| compound | symmetry | case | method | mean radial displacement of the defect's first coordination shell (positive outward) [Å] | largest displacement magnitude among host-lattice atoms [Å] |
|---|---|---|---|---|---|
| ordered Mg$_{0.25}$Cd$_{0.5}$Hg$_{0.25}$S | P3m1 | neutral S antisite on the Hg site (S$_{Hg}$), supercell of 32 atoms | r2SCAN | 0.141 | 1.673 |
| Al$_4$CuRh$_5$ | P4/mmm | neutral Rh antisite on the Al site (Rh$_{Al}$) (8-fold site), supercell of 40 atoms | r2SCAN | 0.044 | 0.045 |
| ordered Mg$_{0.4}$Cd$_{0.6}$Se$_{0.4}$Te$_{0.6}$ | Imm2 | neutral vacancy on the Cd sublattice (V$_{Cd}$) (site 1 of 3), supercell of 30 atoms | r2SCAN | -0.168 | 0.239 |
| IrTiSc | P31m | neutral vacancy on the Ir sublattice (V$_{Ir}$) (9-fold site), supercell of 27 atoms | r2SCAN | 0.038 | 0.154 |